We ran hybrid DFT (HSE06) on an O vacancy near the interface of monoclinic HfO2(001) on amorphous SiO2 (2.6 Å into the monoclinic HfO2 from interface 2, at a site bonded to 4 Hf) (remark: one site in one model; this method missed its lab check) and found that its defect level (+1/0) above EV of a-SiO2 is 4.63 eV and its CTL (+1/0) depth below the a-SiO2 CBM is 2.84 eV. We ran hybrid DFT (HSE06) on an O vacancy near the interface of orthorhombic Hf0.5Zr0.5O2(100) on amorphous SiO2 (1.8 Å into the orthorhombic Hf0.5Zr0.5O2 from interface 1, at a site bonded to 2 Hf + 1 Zr) (remark: one site in one model; a metastable level; this method missed its lab check) and found that its defect level (0/-1) above EV of a-SiO2 is 5.85 eV, its CTL (0/-1) depth below the a-SiO2 CBM is 1.63 eV, its defect charge transition energy (-1/-2) above the valence band edge of orthorhombic Hf0.5Zr0.5O2 is 5.03 eV, its transition level below conduction band of orthorhombic Hf0.5Zr0.5O2 (-1/-2) is 0.54 eV, its defect level (-1/-2) above EV of a-SiO2 is 5.62 eV and its CTL (-1/-2) depth below the a-SiO2 CBM is 1.85 eV. We ran hybrid DFT (HSE06) on interstitial O near the interface of amorphous SiO2 on amorphous InGaZnO4 (1.6 Å into the amorphous SiO2 from interface 2, bonded to 2 O at charge +2, bonded to 2 Si at charge -2) (remark: one site in one model; a metastable level; the defect moves or rebonds away from this site; not converged with the cell's size; this method missed its lab check) and found that its defect level (-1/-2) above EV of a-SiO2 is 2.93 eV and its CTL (-1/-2) depth below the a-SiO2 CBM is 4.54 eV. We ran hybrid DFT (HSE06) on a C vacancy near the interface of SiO2 on the polar faces of 4H-SiC (3.1 Å into the 4H-SiC from interface 2, the C face, (000-1), of 4H-SiC against SiO2, at a site bonded to 4 Si) (remark: one site in one model; the carrier is trapped on other atoms nearby; this method missed its lab check) and found that its defect level (0/-1) above EV of a-SiO2 is 4.96 eV and its CTL (0/-1) depth below the a-SiO2 CBM is 2.52 eV. We ran hybrid DFT (HSE06) on an O vacancy near the interface of SiO2 on Si(111) (1.0 Å into the amorphous SiO2 from interface 2, at a site bonded to 2 Si) (remark: one site in one model; one charge is only metastable; not converged with the cell's size; this method missed its lab check) and found that its defect level (+2/0) above EV of a-SiO2 is 2.53 eV and its CTL (+2/0) depth below the a-SiO2 CBM is 4.94 eV. We ran hybrid DFT (HSE06) on nitrogen vacancy (V_N) in the vicinity of the SiO2/GaN(1-100) interface (3.4 Å into the GaN from interface 2, at a site bonded to 4 Ga) (remark: one site in one model; this method missed its lab check) and found that its defect level (+1/0) above EV of a-SiO2 is 4.21 eV, its CTL (+1/0) depth below the a-SiO2 CBM is 3.26 eV, its 0/-1 CTL relative to the GaN VBM is 3.07 eV, its conduction band minimum of GaN minus the (0/-1) charge transition level is 0.14 eV, its defect level (0/-1) above EV of a-SiO2 is 4.34 eV and its CTL (0/-1) depth below the a-SiO2 CBM is 3.13 eV.